First-principles data

Within r²SCAN ΔSCF on r²SCAN+rVV10 geometries, a Ni atom (in C5H5Ni; bonded to 5 C, and to O of the surface) of the adsorbed product of the step O-H* + NiCp2 → O-Ni(C5H5)* + CpH on α-cristobalite SiO2(101) with 4.9 single silanols per nm² (coverage 0.61 per nm²) (remark: not checked against measurements; the product may have lower forms; less sure, as electrons probably drifted into a level that the hole pulls down; about the mean of a spin-split line; functionals disagree widely; less sure for a transition metal in a compound) is found to have a core-level Ni 2p3/2 binding-energy shift (relative to Ni bonded to 4 C in gaseous Ni(CO)4) of -1.21 eV and a final-state (screening) part of the Ni 2p3/2 shift (relative to Ni bonded to 4 C in gaseous Ni(CO)4) of -0.46 eV.
Within DFT-HSE06, Ba on Hf's site next to Nb on Hf's site in monoclinic HfO2 (space group P21/c) (in its lowest form at each charge) (remark: the pair may not be bound; the supercell may bias an open shell's anisotropy; not checked against measurements) is found to have a slope of the formation energy with tensile biaxial strain in the (001) plane (charge -3, Fermi level at the valence band top) of -509 meV/% and a slope of the formation energy with tensile strain under uniaxial stress along [100] (charge -3, Fermi level at the valence band top) of -243 meV/%.
Within r²SCAN+rVV10//rev-vdW-DF2, the reaction Me-amd* → CH3NC(CH3)NCH2* + H* on Ru(10-15) precovered with 23.6 B per nm² (1.35 nm² cell, Me-amd: N,N'-dimethylacetamidinate) (remark: the same calculation in rev-vdW-DF2 missed its lab check on clean surfaces' barriers; the barrier may be far too high, as the path may not begin at the reactant's lowest pose; the surface itself rearranges; the search may have missed a lower arrangement of the layer; the barrier may be too low, as DFT didn't follow the whole path) is found to have an energy of the transition state less that on the clean surface, both relative to the gas of 0.01 eV.
A copper atom occupying a carbon lattice site in 3C-silicon carbide (q = +2, S = 1/2, n_def = 1 × 10²⁰ cm⁻³, no scattering by free electrons or holes) was studied in r²SCAN + T-matrix and Boltzmann transport (remark: this method missed its lab check on dopants that give free carriers; the defect's scattering is probably a little low; leaves out scattering by the defect's spin or reorientation; may not be converged in the phonon mesh; rough, as its electronic state depends on the k-points), where its reduction of the lattice thermal conductivity at 300 K equals 72 % and its added thermal resistivity at 300 K equals 5.1 m K/kW.
Interstitial vanadium diffusion in α-aluminum oxide (space group R-3c) (path: the lowest for long-range travel along one line, charge +2) was studied in DFT-r2SCAN (remark: a rival form or path lies close; the supercell may bias an open shell's anisotropy; not checked against measurements), where its migration barrier at a hydrostatic volume change of -1.5% equals 3.625 eV, its migration barrier at a hydrostatic volume change of +1.5% equals 3.274 eV, its migration barrier at -2% biaxial strain in the (001) plane equals 3.654 eV, its migration barrier at +2% biaxial strain in the (001) plane equals 3.159 eV, its migration barrier at -1% strain under uniaxial stress along [100] in the most favourable orientation equals 3.467 eV and its migration barrier at +1% strain under uniaxial stress along [100] in the most favourable orientation equals 3.387 eV.